When the point defect La_Al in InAlP₂ (P-4m2) is calculated with DFT-r2SCAN, the minimum La–P interatomic distance in charge state 0 is 2.79 angstrom and the off-centre displacement of the La atom at charge 0 is 0.04 angstrom.